Compound; System; Method; Remark; ⟨d(Cl–cation)⟩ for surface Cl bound to 1 cation [angstrom]; Average Bader charge of surface Cl bonded to 1 cation [e]; Mean cation–Cl bond length for 2-coordinate Cl at the surface [angstrom]; avg. Bader charge of surface Cl (CN = 2) [e]; Mean cation–O bond length for 2-coordinate O at the surface [angstrom]; avg. Bader charge of surface O (CN = 2) [e]
free-standing TiO2(110) thin film (rutile, P42/mnm, 4 cation layers); 2×1 cell of 38 Å² with 1 (O → 2 Cl) exchanges per face; r²SCAN+rVV10; not checked against measurements; 2.20; -0.49; 2.43; -0.60; 1.80; -0.97